DFT results

Sr2Zn2In (space group Cmmm) / r²SCAN / 450 nm reflectance: 54 % / 550 nm reflectance: 49 % / 633 nm reflectance: 59 % / 650 nm reflectance: 61 %
RhPd2Sn4 (space group R-3m) / r²SCAN / 450 nm reflectance: 59 % / 550 nm reflectance: 59 % / 633 nm reflectance: 56 % / 650 nm reflectance: 55 %
Cu7Ag (space group C2/m) / r²SCAN / 450 nm reflectance: 58 % / 550 nm reflectance: 68 % / 633 nm reflectance: 73 % / 650 nm reflectance: 75 %
Ba4Bi5As2 (space group P2/m) / r2SCAN+rVV10 / 450 nm reflectance: 42 % / 550 nm reflectance: 49 % / 633 nm reflectance: 51 % / 650 nm reflectance: 52 %